DFT results

low-cristobalite SiO<sub>2</sub>(101) carrying 4.9 single (Q³) SiOH groups per 100 Å², reaction B-O-H* + ZnEt2 → B-O-ZnEt* + C2H6 (next cycle's ligand exchange; following O-H* + BCl3 → O-BCl2* + HCl and then O-BCl2* + H2O → O-BCl(OH)* + HCl and then O-BCl(OH)* + H2O → O-B(OH)2* + HCl; the grafted B is bonded to one O of the surface), A<sub>cell</sub> = 1.63 nm² by RPBE//r²SCAN+rVV10 (remark: r2SCAN+rVV10 missed its lab check on barriers) → activation energy E<sub>a</sub> measured from the adsorbed state 0.68 eV, ΔE‡ relative to separated reactants 1.10 eV, reverse barrier from the adsorbed products 1.74 eV, overall activation energy (maximum energy increase from any state to any later state, including desorption) 1.10 eV